| Formula | System | Method | Remark | Position of the band's lowest-lying mode in the harmonic approximation [1/cm] | max. harmonic freq. in the band [1/cm] |
|---|---|---|---|---|---|
| α-cristobalite SiO₂(101) with OSi(CH3)3 and OH surface densities of 2.4 and 2.4 nm⁻², respectively | band of the rock of CH3 bonded to Si (mixed with the motion of the slab's own bonds; the highest in wavenumber of 3 such; 4 modes per cell) at the reacting site before the step O-H* + HfCl4 → O-HfCl3* + HCl, A_cell = 1.6 nm² | r²SCAN+rVV10 | such values missed their lab check in r2SCAN+rVV10; one of several forms of this termination; less sure, as it couples to atoms that were held | 786 | 850 |
| bare Mo(110) | band of the skeletal bend at CH bonded to two C and Co (mixed with the antisymmetric Co-C stretch of CH bonded to two C and Co; 2 modes per cell) at the reacting site after the step CoCp(CO)2 → Co(C5H5)(CO)* + CO*, 1.1 nm² cell | r²SCAN+rVV10 | such values missed their lab check in r2SCAN+rVV10; the product may have lower forms | 587 | 591 |